Computed values

antipolar orthorhombic (Pbca) ZrO2 with La on 6.25% of the cation sites and compensating vacancies on 1.56% of the O sites (clamped to the polar phase's (111) plane at 0% biaxial strain, in its own lowest orientation, one quasi-random Zr30La2O63 cell) was studied in r2SCAN+rVV10, where its mean La charge state from Bader partitioning, positive for electron loss equals 2.14 e, its mean Zr charge state from Bader partitioning, positive for electron loss equals 2.68 e and its mean O charge state from Bader partitioning, positive for electron loss equals -1.35 e.